Calculated properties

Within r2SCAN meta-GGA, the (001) surface of YZrNi2 (P21/m) (no spin) is found to have a specific surface energy of 1.37 J/m2.